First-principles data

Formula, System, Functional, Remark, Result
O vacancy with added H near the amorphous ZrO2/amorphous Al2O3 interface, 0.1 Å from interface 1 on the amorphous Al2O3 side, HSE06, one site in one model; the passivant doesn't stay bonded at the defect, "net spin moment of the cell at charge +3 0.00 Bohr magnetons; d_min of the H atom (bond to O, q = +3) 0.966 Å; IAO charge of the H atom, charge state +3 0.38 e"
N_i near the a-HfO2/a-InGaZn4O7 interface, "0.6 Å into the amorphous HfO2 from interface 2, bonded to 3 O at charge +5, bonded to 1 Hf + 1 In + 1 O + 1 Zn at charge -1", HSE06, one site in one model; its depth differs with its charge, "net spin moment of the cell at charge +4 1 Bohr magnetons; d_min of the N atom (bond to O, q = +4) 1.292 Å; IAO charge of the N atom, charge state +4 0.55 e; largest atomic Hirshfeld spin population, on N, charge state +4 0.43 Bohr magnetons"
interstitial O at the interface between SiO2 and Si0.5Ge0.5(001) strained to the Si lattice, "1.0 Å into the Si0.5Ge0.5 from interface 2, bonded to 2 Si at charge 0", HSE06, one site in one model, "net spin moment of the cell at charge 0 0.00 Bohr magnetons; d_min of the O atom (bond to Si, q = 0) 1.599 Å; IAO charge of the O atom, charge state 0 -0.92 e"
a regular Si atom (as a self-trapping site) near the interface of HfO2/SiO2 on Si(001) (model 2), "1.6 Å into the amorphous SiO2 from interface 3, the second interface of SiO2 with HfO2, at a site bonded to 4 O", HSE06, one site in one model, net spin moment of the cell at charge 0 0.00 Bohr magnetons
near-interface Zn_Hf in an a-HfO2/a-InGa3Zn2O8 stack, "d = 2.5 Å from interface 2 into a-HfO2, local coordination 6 × O", HSE06, one site in one model, "net spin moment of the cell at charge +2 0.00 Bohr magnetons; d_min of the Zn atom (bond to O, q = +2) 1.928 Å; IAO charge of the Zn atom, charge state +2 1.52 e"
B on Si's site with added H near the interface of SiO2 on Si(001) (model 2), 0.6 Å into the amorphous SiO2 from interface 1, HSE06, one site in one model, net spin moment of the cell at charge +2 0.00 Bohr magnetons
O_i near the a-HfO2/a-Al2O3 interface, "charge-dependent bonding (+2: 2 Al + 1 Hf, -2: 3 Al), 1.7 Å within a-Al2O3 from interface 1", HSE06, one site in one model; the defect moves or rebonds away from this site, "net spin moment of the cell at charge +2 0.00 Bohr magnetons; d_min of the O atom (bond to Al, q = +2) 1.806 Å; IAO charge of the O atom, charge state +2 -0.82 e"
"vacant O site with 2 N occupying 2 adjacent O sites, near the amorphous SiO2/amorphous InGaZnO4 interface", 6.4 Å from interface 1 on the amorphous InGaZnO4 side, HSE06, one site in one model; the defect moves or rebonds away from this site, net spin moment of the cell at charge +6 0.00 Bohr magnetons